* VNi$_{3}$ on GaN(000-1): r2SCAN with HSE06 band edges (remark: this method failed its lab check) Schottky barrier to the conduction band 0.84 eV, Schottky barrier to the valence band 2.31 eV